{"compound": "Ti2KBr6", "space_group": "C2/m", "method": "r2SCAN+U+rVV10", "effective density of states in the valence band at room temperature [cm⁻³]": 4.3e+20, "VB1–VB2 splitting in the spin channel of the VBM [eV]": 0.44, "magnitude of the VBM offset between spin channels [eV]": 2.07}
{"compound": "C8H8DyNO9", "space_group": "P-1", "method": "r2SCAN+rVV10", "effective density of states in the valence band at room temperature [cm⁻³]": 9.6e+20, "energy offset between the first and second valence bands [eV]": 0.08}